NaRaAgAs2 (F222) was studied in DFT-HSE06, where its volume per atom equals 25.7 Å^3/atom. Within PET-MAD-S 1.6 (machine-learned potential), v_Cd^0 (site 1 of 2) in ordered Cd0.6Zn0.4S (Imm2) (30-atom cell, from the pure elements) is found to have a formation enthalpy of 4.26 eV. Within HISS, Hf4NiPd7Sn4 (P-43m) is found to have a computed band gap of 0.00 eV. Within DFT-r2SCAN, V3TaNb2C6 (P-1) is found to have a unit cell dimension a of 3.068 angstrom, a lattice parameter b of 5.261 angstrom and a unit-cell parameter c of 8.086 angstrom. The (10-10) surface of V3Mo3Si2 (R32) (3.9 Å film) was studied in DFT-PBEsol, where its work function φ equals 4.23 eV. Within DFT-PBEsol, CoPtCu4 (P-3m1) is found to have an electronic density of states near the Fermi level (within about 0.2 eV) of 0.586 states/eV per atom, a spin polarisation in the vicinity of the Fermi level of -43.11 % and a largest atomic spin magnetic moment of 1.595 μ_B. I_Cl (site 1 of 2) in Cs2NiBrCl5 (I4mm) (20% I) was studied in DFT-HSE06, where its computed largest Eg near the Fermi energy equals 3.061 eV and its computed E_gap (HOMO-LUMO) equals 2.008 eV. Ge substituting for Ga (site 1 of 3) in InGa3Te3Se (P3m1) (1 in 12) was studied in OFR2 (remark: doubtful: it includes the strain energy of another functional's geometry), where its substitutional energy equals 1.35 eV. A neutral Ga vacancy (next to 2 N and 2 P) in Ga3N2P (I-4m2) (30-atom cell, from the pure elements) was studied in DFT-PBEsol, where its formation enthalpy equals 1.98 eV. Cd3MgZn2Se5Te (Cm) was studied in DFT-HSE06, where its mean nearest-neighbour (NN) distance of zinc for a coordination number of 4 equals 2.559 angstrom and its mean nearest-neighbour (NN) distance of magnesium for a coordination number of 4 equals 2.593 angstrom. Mg2RuCoSb2 (C2/c) was studied in DFT-PBEsol, where its electronic density of states near the Fermi level (within about 0.4 eV) equals 0.586 states/eV per atom, its spin polarisation in the vicinity of the Fermi level equals -0.51 % and its largest atomic spin magnetic moment equals 0.479 μ_B. Within PET-MAD-S 1.6 (machine-learned potential), the (10-11) surface of Pd3S2 (R32) (13.1 Å film) is found to have a surface formation energy of 0.57 J/m². Within DFT (LDA), the (001) surface of MnCoPt2Ni2 (P2/m) (6.3 Å film) is found to have a computed band gap of 0.00 eV. Within DFT-PBEsol, Fe11Si5 (Pm-3m) is found to have an electronic density of states near the Fermi level (within about 0.4 eV) of 0.775 states/eV per atom, a spin polarisation in the vicinity of the Fermi level of 39.89 % and a largest atomic spin magnetic moment of 2.561 μ_B. V_Pd^0 in CoPdAs6 (C2/m) (32-atom cell) was studied in DFT-HSE06, where its electronic density of states near the Fermi level (within about 0.4 eV) equals 0.215 states/eV per atom. A neutral Ag-on-Bi antisite in La2AgBi (P4/mmm) (32-atom cell) was studied in DFT-r2SCAN, where its mean outward relaxation of the nearest neighbours around the defect equals -0.063 angstrom and its largest host-atom relaxation distance equals 0.190 angstrom. Within r2SCAN+SOC, a (11-20) slab of WC-type HfS (10.1 Å film) is found to have an electronic density of states near the Fermi level (within about 0.2 eV) of 0.624 states/eV per atom. Within DFT-r2SCAN, BaCaZnIn (F-43m) is found to have a volume per atom of 31.8 Å^3/atom. Within vdW-DF3-opt1, Pd_P in Ag3PSe4 (Pmn21) (1 in 4) is found to have a computed E_gap (HOMO-LUMO) of 0.000 eV. V_F^0 (site 1 of 4) in Cs2PaF7 (C2/c) (40-atom cell, from the pure elements) was studied in DFT-HSE06 (remark: doubtful: it includes the strain energy of another functional's geometry), where its formation enthalpy equals 4.58 eV. Hf substituting for Ti (site 1 of 2) in TiGeO4 (Pmmm) (1 in 8) was studied in r2SCAN+rVV10+SOC, where its substitutional energy equals -0.60 eV. Ga3Al5P5As3 (Cm) was studied in DFT-r2SCAN, where its enthalpy of formation equals -0.62 eV atom⁻¹. Within AM05, Cu substituting for Al (site 5 of 7) in WAl4 (P1) (1 in 24) is found to have an electronic density of states near the Fermi level (within about 0.4 eV) of 0.342 states/eV per atom. Pd_Si^0 in Zr2PdSi2 (Immm) (35-atom cell) was studied in DFT-r2SCAN, where its electronic density of states near the Fermi level (within about 0.4 eV) equals 0.565 states/eV per atom.